In2TiF6 [C2/m, monoclinic]
functional: r2SCAN+U+rVV10 shifted to the HSE06 gap
refractive index nb at 589 nm: 2.00
principal refractive index at 589 nm (axis inclined 47° to c): 2.09
589 nm refractive index along an indicatrix axis inclined at 26° to a: 2.45

Na3Eu(PO4)2 [C2/m, monoclinic]
functional: r2SCAN shifted to the HSE06 gap
principal refractive index at 589 nm (axis inclined 14° to c): 1.65
589 nm refractive index along an indicatrix axis inclined at 10° to b: 1.65
589 nm refractive index along an indicatrix axis inclined at 14° to a: 1.76

CsCe(CO3)2 [C2/c]
functional: r2SCAN+U shifted to the HSE06 gap
principal refractive index at 589 nm (axis inclined 20° to c): 1.59
refractive index nb at 589 nm: 1.65
589 nm refractive index along an indicatrix axis inclined at 41° to a: 1.68

TlY(SO4)2 [P-3m1, trigonal]
functional: r2SCAN shifted to the HSE06 gap
ordinary index no at 589 nm (E ⊥ c): 1.63
refractive index at 589 nm for light polarized along c: 1.65